Q: What does HSE06 ΔSCF on r2SCAN+rVV10 geometries give for a surface Hf atom (bonded to 7 O, and to Si of the adsorbate; 3.3 Å below the adsorbate-free surface's top heavy atom) beside intact adsorbed SiH2 on a-HfO2 with OH coverage of 6.7 nm⁻² (θ = 0.84 nm⁻²) (remark: its lab check passed, but had no case like this; one small patch, and a learned potential made the glass; its calibration, in a metal, may not carry over; at best metastable, as a reacted form is lower; a bond of the surface opens; less sure for a transition metal in a compound)?
A: The core-level Hf 4f7/2 binding energy (from the vacuum level of the adsorbate-free surface, calibrated to one measured line) is 19.91 eV.